First-principles data

r²SCAN gives C4H12Cl2CoN20 (P4nc) (at a pressure of 16 GPa) (remark: without LO-TO splitting) a highest-frequency Γ mode without LO–TO splitting of 3611 cm^-1. HSE06 gives YPt3Ge (P4mm) (remark: without LO-TO splitting) a highest-frequency Γ mode without LO–TO splitting of 303 cm^-1. MACE-MPA-0 (machine-learned potential) gives BaZrTiO5 (C2/c) (remark: without LO-TO splitting) a highest-frequency Γ mode without LO–TO splitting of 808 cm^-1. SevenNet-0 (machine-learned potential) predicts that Hf3Zr2Co2 (C2/m) (remark: without LO-TO splitting) has a highest-frequency Γ mode without LO–TO splitting of 172 cm^-1. GGA-PBEsol gives Sc2OsCu (P4/mmm) (remark: without LO-TO splitting) a highest-frequency Γ mode without LO–TO splitting of 316 cm^-1. PET-OMat-S (machine-learned potential) gives Mg2CuAlS4 (I-42m) (remark: without LO-TO splitting) a highest-frequency Γ mode without LO–TO splitting of 411 cm^-1. GGA-PBEsol gives Ag2ClI (P3m1) (+1.5% uniaxial strain along [11-20]) (remark: without LO-TO splitting) a highest-frequency Γ mode without LO–TO splitting of 186 cm^-1. r2SCAN+D3(BJ) gives C3S8 (P-1) (at 1.5 GPa) (remark: without LO-TO splitting) a highest-frequency Γ mode without LO–TO splitting of 1445 cm^-1. EAM (force field) predicts that MgZrAg (P4/nmm) (remark: doubtful: it relaxed to a cell whose proportions differ from the given one's by over 8%; without LO-TO splitting) has a highest-frequency Γ mode without LO–TO splitting of 255 cm^-1. r2SCAN+D3(BJ) predicts that C2Sb2O6S2 (C2/c) (at a pressure of 6 GPa) (remark: without LO-TO splitting) has a highest-frequency Γ mode without LO–TO splitting of 1622 cm^-1. GGA-PBEsol predicts that RuAu4Cu3 (Pmmm) (remark: without LO-TO splitting) has a highest-frequency Γ mode without LO–TO splitting of 218 cm^-1. PET-OMat-S (machine-learned potential) predicts that V4CuTe8 (F-43m) (remark: without LO-TO splitting) has a highest-frequency Γ mode without LO–TO splitting of 266 cm^-1. PET-OMat-S (machine-learned potential) predicts that Nb8Re (I4/mmm) (remark: without LO-TO splitting) has a highest-frequency Γ mode without LO–TO splitting of 212 cm^-1. PBEsol+D3 predicts that SrCd2As2 (P-3m1) (remark: without LO-TO splitting) has a highest-frequency Γ mode without LO–TO splitting of 177 cm^-1. PET-MAD-S 1.6 (machine-learned potential) predicts that Pb2OPo (P4/nmm) (remark: without LO-TO splitting) has a highest-frequency Γ mode without LO–TO splitting of 388 cm^-1. PET-OMAD-S (machine-learned potential) predicts that Ta4ZnSnC2 (P-6m2) (remark: without LO-TO splitting) has a highest-frequency Γ mode without LO–TO splitting of 670 cm^-1. PET-OMat-S (machine-learned potential) predicts that VCo5Ga6 (Immm) (remark: without LO-TO splitting) has a highest-frequency Γ mode without LO–TO splitting of 288 cm^-1. GGA-PBEsol gives Pb3Sn2ZnS6 (C2/m) (remark: without LO-TO splitting) a highest-frequency Γ mode without LO–TO splitting of 304 cm^-1. GGA-PBEsol gives Ba2IrZnO6 (Fm-3m) (remark: without LO-TO splitting) a highest-frequency Γ mode without LO–TO splitting of 732 cm^-1. GGA-PBEsol predicts that TaW5Mo (Fmm2) (remark: without LO-TO splitting) has a highest-frequency Γ mode without LO–TO splitting of 244 cm^-1. MACE-MPA-0 (machine-learned potential) gives CsPdBr3 (P6_3/mmc) (remark: without LO-TO splitting) a highest-frequency Γ mode without LO–TO splitting of 196 cm^-1. SevenNet-l3i5 (machine-learned potential) gives Ca6SiGe5 (C2) (remark: without LO-TO splitting) a highest-frequency Γ mode without LO–TO splitting of 259 cm^-1. PET-OMAD-S (machine-learned potential) predicts that PbCd4S3Se2 (C2/m) (remark: without LO-TO splitting) has a highest-frequency Γ mode without LO–TO splitting of 232 cm^-1. SevenNet-l3i5 (machine-learned potential) gives YW4Cu3O12 (Im-3) (remark: without LO-TO splitting) a highest-frequency Γ mode without LO–TO splitting of 650 cm^-1. SevenNet-l3i5 (machine-learned potential) predicts that Ba2TiNbO6 (P4/mmm) (remark: without LO-TO splitting) has a highest-frequency Γ mode without LO–TO splitting of 565 cm^-1. N12 gives CsAuO (Cmcm) (remark: without LO-TO splitting) a highest-frequency Γ mode without LO–TO splitting of 522 cm^-1. GGA-PBEsol gives Pt5Zn3 (Cmmm) (remark: without LO-TO splitting) a highest-frequency Γ mode without LO–TO splitting of 215 cm^-1. GGA-PBEsol predicts that PtCo4Ni3 (Pmm2) (remark: without LO-TO splitting) has a highest-frequency Γ mode without LO–TO splitting of 276 cm^-1. HSE06 gives Ta2ZnC (R-3m) (remark: without LO-TO splitting) a highest-frequency Γ mode without LO–TO splitting of 704 cm^-1. EAM (force field) predicts that Pt2Co3 (P-3m1) (remark: without LO-TO splitting) has a highest-frequency Γ mode without LO–TO splitting of 268 cm^-1. PET-OMat-S (machine-learned potential) gives ZrSnPt2S8 (C2/m) (remark: without LO-TO splitting) a highest-frequency Γ mode without LO–TO splitting of 324 cm^-1. PET-OMat-S (machine-learned potential) predicts that Nb3Ru4Ti (I4/mmm) (remark: without LO-TO splitting) has a highest-frequency Γ mode without LO–TO splitting of 268 cm^-1.